Simulation summary

[PBEsol ΔSCF on HSE06 geometries] pseudomorphic Si0.5Ge0.5 on Si(001), Ge atom (bonded to 2 Si at 2.39 to 2.69 Å and 2 Ge at 2.45 to 2.52 Å; 2.1 Å from the defect's centre; 6.6 Å into the Si0.5Ge0.5 from the interface) at a Ge vacancy (charge -2; 7.8 Å into the Si0.5Ge0.5 from the interface) in a stack (remark: atoms' shifts narrowly missed their lab check; one small model of the interface): core-level Ge 2p binding-energy shift (relative to the mean line inside the Si0.5Ge0.5 without the defect) = -0.78 eV, initial-state part of the Ge 2p shift (relative to the mean line inside the Si0.5Ge0.5 without the defect) = -0.67 eV, final-state (screening) part of the Ge 2p shift (relative to the mean line inside the Si0.5Ge0.5 without the defect) = -0.11 eV